formula & symmetry & functional & remark & net spin moment [μ_B/atom] \\
\hline
Pd4 Sb12 Tl1 & Im-3 & DFT (r2SCAN) & - & 0.00 \\
In1 P2 Tl1 & R3m & DFT (r2SCAN) & - & 0.00 \\
As2 Cd1 S2 Si1 Zn2 & P-4m2 & DFT (r2SCAN) & - & 0.00 \\
Ba1 Pd1 S2 & Cmcm & DFT (r2SCAN) & - & 0.00 \\
Tl2Ho5In(AsO4)8 & Pmm2 & r2SCAN+rVV10 & 4f moments left out & 0.00 \\
ZnMnTeO6 & P42nm & r2SCAN+U & - & 0.33 \\
Ca1 O4 Sc2 & Fd-3m & DFT (r2SCAN) & - & 0.00 \\
Zr2CuBi3 & P-4m2 & r2SCAN+rVV10 & the magnetic order is undecided & 0.04 \\
Co1 K1 O2 & P6_3/mmc & r2SCAN+U & - & 0.00 \\
O11 Ta2 Te2 & Pnma & DFT (r2SCAN) & - & 0.00 \\
Mg2MnGeO6 & R-3 & r2SCAN+U & the magnetic order is undecided & 0.30 \\
ordered Sr2Mg0.5Zn0.5Pt3F18 & P-1 & r2SCAN0 & - & 0.00 \\
Nd2 Ni1 Sn1 & Cmcm & DFT (PBEsol) & 4f moments left out & 0.00 \\
Au8 Cu1 In7 Se16 & P2 & DFT (r2SCAN) & - & 0.00 \\
Ge17 Se2 & P-3m1 & r2SCAN+rVV10 & - & 0.00 \\
Cs1 Cu1 Hf1 S3 & Cmcm & r2SCAN+rVV10 & - & 0.00 \\
Br1 F1 Ga1 La4 Ni2 Si3 & R3m & r2SCAN+rVV10 & - & 0.00 \\
Al1 P1 & P6cc & DFT (r2SCAN) & - & 0.00 \\
Al6 Os4 Si1 Zn1 & P2_1 & DFT (r2SCAN) & - & 0.00 \\
Co8 O9 & P3m1 & r2SCAN+U & - & 0.00 \\
Al6 Au5 O12 & P-62m & DFT (r2SCAN) & - & 0.00 \\
Al1 Se2 Y4 & Cmcm & r2SCAN+rVV10 & - & 0.00 \\
As3 Co2 Fe1 & Pnma & DFT (r2SCAN) & - & 0.09 \\
Ir1 O24 Ti11 & C2 & r2SCAN+U & - & 0.00 \\